{"formula": "(0001)-oriented Ta2AsTe2 surface", "sg": "R-3m", "xc": "DFT-PBEsol", "surface energy [J/m²]": 0.05}
{"formula": "Ru3Pd", "sg": "Cmcm", "xc": "DFT-r2SCAN", "calculated band gap [eV]": 0.00}
{"formula": "iron orthosilicate", "sg": "I-42d", "xc": "DFT-r2SCAN", "net moment [μB per atom]": 0.00}
{"formula": "TiVO4", "sg": "C2/m", "xc": "r2SCAN+U", "bulk modulus [GPa]": 177}
{"formula": "VRhGa2", "sg": "Fm-3m", "xc": "DFT-r2SCAN", "volume [Å³ per atom]": 14.0}
{"formula": "Ga2MoO6", "sg": "P6_3/mmc", "xc": "DFT-r2SCAN", "net moment [μB per atom]": 0.00}
{"formula": "Li7Mn20O40", "sg": "Cm", "xc": "r2SCANh", "remark": "the magnetic order is undecided", "net moment [μB per atom]": 0.16}
{"formula": "SrCuIn5", "sg": "Cm", "xc": "DFT-r2SCAN", "energy of formation [eV per atom]": -0.31}
{"formula": "potassium trifluoroargentate(II)", "sg": "Pnma", "xc": "DFT-r2SCAN", "net moment [μB per atom]": 0.00}
{"formula": "(100)-oriented molybdenum(III) oxide surface", "sg": "Pbcn", "xc": "r2SCAN+U", "ionization potential [eV]": 4.07}
{"formula": "GaGeBi2", "sg": "Pm", "xc": "r2SCAN+rVV10", "density [g/cm³]": 7.66, "energy above competing phases [meV/atom]": 51, "cohesive energy [eV/atom]": 3.00, "states at Fermi level [per eV per atom]": 0.10}
{"formula": "Mo8O21", "sg": "Pc", "xc": "r2SCAN+U", "bulk modulus [GPa]": 40}
{"formula": "Bi2NiHfO6", "sg": "P2_1/c", "xc": "r2SCAN+U+rVV10", "calculated least direct gap [eV]": 3.33}
{"formula": "(111)-oriented Zr4CoPd4Sn4 surface", "sg": "P-43m", "xc": "r2SCAN+rVV10", "surface energy [J/m²]": 1.90}
{"formula": "La2HfO5", "sg": "C2/c", "case": "(001) surface", "xc": "DFT-r2SCAN", "surface energy [J/m²]": 1.17}
{"formula": "BaVAg6", "sg": "P4/nmm", "xc": "DFT-r2SCAN", "net moment [μB per atom]": 0.00}